Computed values

Crystal & Symmetry & Functional & Remark & Result \\
\hline
HfFeSb & F-43m & r²SCAN & - & formation energy per atom -0.3 eV atom⁻¹ \\
FeB4 & Pnnm & r²SCAN & the magnetic order is undecided & total magnetic moment per atom 0.0 μB per atom \\
KWO3 & Pm-3m & r2SCAN+U & - & formation energy per atom -2.2 eV atom⁻¹ \\
Ag2Ta2O7 & Fd-3m & r²SCAN & - & mass per unit volume 8.15 g cm⁻³; energy relative to the most stable decomposition products 72 meV/atom; cohesive energy 5.74 eV atom⁻¹; density of states at the Fermi level 0.31 per eV per atom \\